Task: estimate the DFT-PBEsol result for GaInPSb in R3m, no. 160 (uniaxial [0001] strain of +1.6%).
Answer: lowest zone-center optical phonon frequency (negative if imaginary) 49.00 cm⁻¹

Task: estimate the PBE+U result for Gd2Ni7P4 in Pmn21.
Answer: average volume per atom 14 A^3/atom

Task: estimate the B3LYP result for strontium aluminum niobate in P4/mmm, no. 123 (-1% (100) biaxial strain).
Answer: computed bandgap energy 2.1 eV

Q: What does DFT-PBE give for KSbS2 in R-3m, no. 166 (at the lattice parameters of KYS2)?
A: The arithmetic mean of the Voigt and Reuss shear moduli is 25.02 GPa, the E_Hill is 62.89 GPa, the c11 is 81.65 GPa, the c12 is 22.50 GPa and the c13 is 27.71 GPa.

Q: What does bond-order (force field) give for Cd3SeTe2 in P3m1, no. 156 (uniaxial [0001] strain of -1.2%)?
A: The lowest zone-center optical phonon frequency (negative if imaginary) is 42.04 cm⁻¹.

Task: estimate the DFT-PBE result for chalcopyrite magnesium silicon phosphide (+3% (001) biaxial strain).
Answer: strain perpendicular to the (001) plane -4.740 %

Task: estimate the PBE+D3(BJ) result for ordered W0.5Mo0.5S2 in P-6m2, no. 187 (under 1.5 GPa pressure).
Answer: average volume per atom 17 A^3/atom

Q: What does RPBE give for K2PbHfO4 in P-3m1, no. 164?
A: The electronic DOS in a window of about ±0.2 eV centered on the Fermi energy is 0.745 states/eV per atom.

Task: estimate the vdW-DF result for MgCdGe2P4 in I-4 (+2.4% biaxial strain in the (001) plane, other dimensions held).
Answer: computed bandgap energy 1.1 eV

Task: estimate the DFT-HSE06 result for ScVBr6 in P-31m, no. 162 (under uniaxial strain of +2% in the [1-100] direction, other dimensions fixed).
Answer: net magnetic moment μ 0.2 μ_B/atom

Q: What does DFT-PBE give for W6CdSiSe6 in P-6, no. 174?
A: The electronic DOS in a window of about ±0.4 eV centered on the Fermi energy is 0.342 states/eV per atom.

Q: What does DFT-PBE give for CsCl-type cobalt monosilicide?
A: The electronic DOS in a window of about ±0.2 eV centered on the Fermi energy is 0.830 states/eV per atom, the mean Fermi velocity ⟨vF⟩ is 2.490 10⁵ m/s, the spin polarization near the Fermi level is -57.83 %, the maximum local spin moment is 0.603 μ_B and the total energy with respect to the P213 structure is 203.1 meV per atom.

Task: estimate the HSE06@PBE result for a two-dimensional structure of gallium selenide (in-plane uniaxial ε = +3%, ⊥ shortest lattice translation).
Answer: ionization potential 6.2 eV

Task: estimate the PBEsol+D3(BJ) result for MgCdZn2S4 in P3m1, no. 156 (uniaxial [0001] strain of -3%).
Answer: computed min. direct gap 1.671 eV

Task: estimate the DFT-HSE06 result for silica in P6_222, no. 180.
Answer: computed bandgap energy 7.3 eV
Experimentally, SiO2 (amorphous, fused silica) has a band gap of 9.0 eV (298 K).

Q: What does DFT-PBEsol give for MnFe2Ga in I4/mmm (+2.25% biaxial strain in the (001) plane, other dimensions held)?
A: The electronic DOS in a window of about ±0.4 eV centered on the Fermi energy is 0.920 states/eV per atom, the maximum local spin moment is 2.384 μ_B and the ⟨σ∥⟩ (tension positive) is 10.41 GPa.